Calculated properties

Compound	Case	Functional	Remark	Initial-state ΔBE(O 1s) vs. the O mean in the defect-free film [eV]	O 1s binding energy shift without final-state effects, relative to the same atom in the absence of the defect [eV]
reduced-density amorphous InGaZnO4 (ρ = 5.53 g cm⁻³)	O atom (bonded to 2 Ga and 1 Zn; 2.57 Å from the defect) at an O vacancy holding one H (charge -1; as H on metal; the missing O was bonded to 1 Ga and 2 Zn; nearest metals Ga at 1.8 Å, Zn at 2.1 Å, Zn at 2.6 Å, In at 2.9 Å and Ga at 3.1 Å)	r²SCAN	not checked against measurements; a learned potential made the glass; the structure isn't a minimum in HSE06; it may ionize in a larger cell; metals trap two of the electrons, and in HSE06 such forms are almost never as stable as charge +1; includes a lasting rearrangement of the glass; without the cell's charged background, about 0.2 eV higher per unit of positive charge; with the core hole its sign may differ	-0.21	-0.20